At the DFT (LDA) level, CdZnSeTe in Pmm2, #25 shows a volume of 27.1 Å^3/atom.
According to DFT-PBE, δ′-Ti$_{2}$N (+1.6% biaxial strain parallel to (001)) has an out-of-plane strain normal to (001) of -0.951 %.
At the LAK level, Mg3Cd2O5 in I4/mmm (+2.4% biaxial strain in the (100) plane, other dimensions held) shows a conduction-band effective mass of 0.26 m_0.
At the PET-OMAD-S (machine-learned potential) level, Hg$_{4}$CdSeTe$_{4}$ in R3m, #160 shows a compression modulus of 42 GPa.
At the MACE-MPA-0+D3(BJ) (machine-learned potential) level, the tin strontium titanium oxide SnSrTi$_{2}$O$_{6}$ in Fm-3m, #225 shows a heat of formation of -2.91 eV per atom.
At the AM05 level, CuNb intermetallic in Cmcm, #63 shows a heat of formation of 0.08 eV per atom.
At the DFT-PBE level, CdHgSTe in R3m, #160 shows a min. optical phonon freq. at Γ (imag. as negative) of 22.82 cm⁻¹.
According to DFT-PBE, the zinc palladium oxide ZnPdO$_{2}$ in Pmna, #53 (+1% biaxial strain parallel to (010)) has a lattice parameter a of 5.428 Å, a b of 4.224 Å, a lattice parameter c of 4.405 Å, a mass per unit volume of 6.702 g/cm^3, an average nearest-neighbor distance of 2.039 Å and a minimum first-shell coordination distance d$_{min}$ of Zn of 2.047 Å.
At the DFT (LDA) level, CSi$_{3}$ in Pmn2$_{1}$, #31 shows a volume of 14.3 Å^3/atom.
At the rSCAN level, the barium strontium niobium oxide BaSrNb$_{2}$O$_{6}$ in P4/mmm, #123 (remark: doubtful) shows an electronic density of states near the Fermi level (within about 0.2 eV) of 0.262 states/eV per atom.
According to DFT-PBEsol, Mg$_{4}$Ir$_{10}$CoNiB$_{4}$ in P4/m, #83 (-3.6% biaxial strain parallel to (001)) has a net magnetic moment μ of 0.09 μB/atom.
According to DFT-PBEsol, Cu7Al in P2/m has a Fermi-level density of states of 0.323 states/eV per atom.
Measurements on ZnS (P63mc) find a band gap of 3.85 eV (4H). According to DFT (LDA), 4H-ZnS has a theoretical band gap E$_{g}$ of 2.42 eV.
According to PET-OMAD-S (machine-learned potential), Ti$_{3}$C$_{2}$Ge MAX phase (+1.6% biaxial strain parallel to (0001)) has a volume of 12.3 Å^3/atom.
According to PET-MAD-S 1.6 (machine-learned potential), HfTi$_{5}$C$_{3}$N$_{3}$ in Cm, #8 has a compression modulus of 259 GPa.
According to PET-MAD-S 1.6 (machine-learned potential), the tin silicide Sn$_{3}$Si$_{5}$ in P3m1, #156 has a min. optical phonon freq. at Γ (imag. as negative) of 45.51 cm⁻¹.
According to DFT-PBE, the cesium iron gallium sulfide Cs$_{2}$FeGaS$_{4}$ in C2, #5 (+3% biaxial strain parallel to (001)) (remark: doubtful) has a conduction-band effective mass of 4.10 m_0.
At the GFN1-xTB (tight binding) level, a sheet of Mo2SeS3 shows a min. optical phonon freq. at Γ (imag. as negative) of 106.6 cm⁻¹.
According to PW91, Fe3Co2Ni in P4/mmm has an electronic density of states near the Fermi level (within about 0.2 eV) of 1.066 states/eV per atom, a spin polarization near the Fermi level of -70.52 % and a largest local magnetic moment (spin contribution) of 2.813 μB.
At the DFT-PBEsol level, an ultrathin sheet of Sn$_{3}$SSe$_{5}$ shows a conduction-band effective mass of 0.32 m_0.
According to DFT-PBE, Ru3Sb in Pmmn (remark: doubtful: it includes the strain energy of another functional's geometry) has a heat of formation of 0.20 eV per atom.
According to DFT-PBEsol, Ga$_{2}$PSb in R3m, #160 (remark: doubtful) has an electronic density of states near the Fermi level (within about 0.2 eV) of 0.039 states/eV per atom.
At the PBE+U level, TiBiFe2O6 in R3, #146 (-1.6% uniaxial strain along [0001]) shows a largest local magnetic moment (spin contribution) of 4.045 μB.
At the PBE+D3(BJ) level, SnSSe in P2/m (remark: doubtful) shows a static dielectric constant ε$_{0}$ of 18.3.